DFT (PBEsol) predicts that Fe7Co5Ni2 in P2/m (+2% biaxial strain in the (001) plane) has a largest Co–ligand distance in the first coordination shell of 2.920 Å and a strain perpendicular to the (001) plane of -2.094 %.
DFT (PBE) predicts that monoclinic CoAl in C2/m (under biaxial strain of -1% in the (010) plane) has a largest Co–ligand distance in the first coordination shell of 3.005 Å and a strain perpendicular to the (010) plane of 0.726 %.
DFT (PBEsol) predicts that orthorhombic Cs$_{2}$CoSe$_{2}$ in Ibam (under biaxial strain of +0.8% in the (100) plane) (remark: not the ground state) has a largest Co–ligand distance in the first coordination shell of 2.404 Å and a strain perpendicular to the (100) plane of -0.646 %.
DFT (PBEsol) predicts that orthorhombic VCoSi in Pnma (under biaxial strain of -3% in the (001) plane) has a largest Co–ligand distance in the first coordination shell of 2.258 Å and a strain perpendicular to the (001) plane of 2.479 %.
DFT (PBEsol) gives FeCo2 in C2/m (+0.75% uniaxial strain along [001]) a largest Co–ligand distance in the first coordination shell of 2.546 Å and a mean lateral strain ε$_{lat}$ of -0.231 %.
DFT (PBE) predicts that CoPd3GeSi3 in Pm (at 2 GPa) has a largest Co–ligand distance in the first coordination shell of 2.466 Å and a ΔV/V of -1.266 %.
DFT (PBEsol) predicts that monoclinic Co$_{4}$B$_{3}$ in C2/c (P = 10 GPa) has a largest Co–ligand distance in the first coordination shell of 2.226 Å and a ΔV/V of -3.205 %.
DFT (PBEsol) predicts that MnCoPt2 in Pmmm (-2.4% uniaxial strain along [100]) has a largest Co–ligand distance in the first coordination shell of 2.694 Å and a mean lateral strain ε$_{lat}$ of 0.586 %.
DFT (PBE) predicts that Co3NiB2 in Fmm2 has a largest Co–ligand distance in the first coordination shell of 2.686 Å.
DFT (PBEsol) predicts that orthorhombic CoNiSi$_{2}$ in Pmn2$_{1}$ (under biaxial strain of -1% in the (001) plane) has a largest Co–ligand distance in the first coordination shell of 2.720 Å and a strain perpendicular to the (001) plane of 0.924 %.
DFT (PBE) predicts that orthorhombic VCoAg in Imm2 (remark: doubtful) has a largest Co–ligand distance in the first coordination shell of 2.381 Å.
rVV10 predicts that orthorhombic CoPbH$_{3}$ in Cmcm (P = 2 GPa) has a largest Co–ligand distance in the first coordination shell of 1.644 Å and a ΔV/V of -4.901 %.
DFT (PBEsol) gives Ta4Co6RhCu in Cm (-1.6% biaxial strain in the (100) plane) a largest Co–ligand distance in the first coordination shell of 2.962 Å and a strain perpendicular to the (100) plane of 1.415 %.
DFT (PBE) gives TaRuIrCo in Pmmm (+1.2% uniaxial strain along [010]) a largest Co–ligand distance in the first coordination shell of 2.733 Å and a mean lateral strain ε$_{lat}$ of -0.371 %.
DFT (PBE) gives orthorhombic Ti$_{2}$CoNiGe$_{2}$ in Pmn2$_{1}$ a largest Co–ligand distance in the first coordination shell of 2.407 Å.